Simulation summary

Calculations on GaSb (F-43m) with Ge replacing 3.12% of the Ga atoms (5.5×10²⁰ cm⁻³) (periodic dopants (q = 0), undoped r2SCAN+rVV10 cell) with r²SCAN (remark: rough, as the carriers share unlike valleys) yield a mean Δa/a_0 (free cell) of 0.150 % and a linear lattice strain per unit dopant concentration of 2.73 Å³. With r²SCAN, we obtain for cubic SiC (3C, F-43m) with 3.12% of the carbon atoms replaced by lead (1.5×10²¹ cm⁻³) (periodic charge-neutral doping, pristine r2SCAN lattice constants) (remark: not checked against measurements) a mean Δa/a_0 (free cell) of 1.280 %, a linear lattice strain per unit dopant concentration of 8.47 Å³ and a computed band gap change due to dopant-induced lattice strain alone of 0.025 eV. With r²SCAN, we obtain for cerium-doped α-Ga2O3, R-3c, with Ce substituting for 1.56% of the Ga atoms (6.5×10²⁰ /cm³) (periodic charge-neutral doping, pristine r2SCAN lattice constants) (remark: not checked against measurements) a mean Δa/a_0 (free cell) of 0.313 %, a c-axis strain ε_c for an unconstrained cell of 0.078 %, a strain ⊥ c expected on cell optimisation of 0.430 %, a linear lattice strain per unit dopant concentration of 4.83 Å³ and a computed band gap change due to dopant-induced lattice strain alone of -0.110 eV.